Calculated properties

GGA-PBEsol run on Ga6AuLa [P4/mmm], under an applied pressure of 20 GPa finished: lowest optical-branch frequency at the BZ center (negative for an imaginary mode) = 43.88 1/cm